First-principles data

Compound; Space group; Theory; Result
C14H8AgN3O3; P-1; r²SCAN+rVV10; "hole density-of-states effective mass 11 mₑ; effective DOS Nv (T = 300 K) 8.8e+20 cm^-3; energy separation between the two highest valence bands 0.02 eV"
Ag9Pd2La3; #71; r²SCAN; "n(La 5d) per atom summed over filled states 2.2; La 5d-band center vs. EF (occupied states) -2.42 eV; n(La 4f) per atom summed over filled states 0.2; La 4f-band center vs. EF (occupied states) -2.28 eV; n(Pd 4d) per atom summed over filled states 9.4; Pd 4d-band center vs. EF (occupied states) -2.75 eV"